Calculated properties

| formula | case | functional | remark | result |
|---|---|---|---|---|
| near-interface V_O–H complex for a-Al₂O₃ on ZnO(112̄0) | in the ZnO, 0.5 Å away from interface 1 | DFT (r2SCAN) | one site in one model; the passivant doesn't stay bonded at the defect; its depth differs with its charge; this method missed its lab check | O-H bond length (charge state +3) 1.011 Å; harmonic O-H stretch wavenumber (charge state +3) 2820 cm-1; anharmonic O-H stretch wavenumber (charge state +3) 2308 cm-1; harmonic O-D stretch wavenumber (charge state +3) 2053 cm-1; anharmonic O-D stretch wavenumber (charge state +3) 1795 cm-1 |
| nitrogen substituting for oxygen together with added hydrogen near the amorphous Al₂O₃/amorphous InGa₃Zn₂O₈ interface | 6.3 Å into the a-InGa₃Zn₂O₈ from interface 1 | DFT (r2SCAN) | one site in one model; the passivant doesn't stay bonded at the defect; this method missed its lab check | O-H bond length (charge state +6) 0.983 Å; harmonic O-H stretch wavenumber (charge state +6) 3368 cm-1; anharmonic O-H stretch wavenumber (charge state +6) 3068 cm-1; harmonic O-D stretch wavenumber (charge state +6) 2452 cm-1; anharmonic O-D stretch wavenumber (charge state +6) 2295 cm-1 |
| iron substituting for gallium together with added hydrogen near the amorphous SiO₂/amorphous InGaZnO₄ interface | 2.6 Å into the a-InGaZnO₄ from interface 1 | DFT (r2SCAN) | one site in one model; this method missed its lab check | O-H bond length (charge state +1) 1.009 Å; harmonic O-H stretch wavenumber (charge state +1) 2859 cm-1; harmonic O-D stretch wavenumber (charge state +1) 2081 cm-1; anharmonic O-D stretch wavenumber (charge state +1) 1814 cm-1 |
| O on N's site with added H near the interface of Al2O3 on GaN(0001) | 0.9 Å into the GaN from interface 1, the Ga face, (0001), of GaN against Al2O3 | DFT (r2SCAN) | one site in one model; this method missed its lab check | O-H bond length (charge state +2) 0.973 Å; harmonic O-H stretch wavenumber (charge state +2) 3633 cm-1; anharmonic O-H stretch wavenumber (charge state +2) 3452 cm-1; harmonic O-D stretch wavenumber (charge state +2) 2645 cm-1; anharmonic O-D stretch wavenumber (charge state +2) 2548 cm-1 |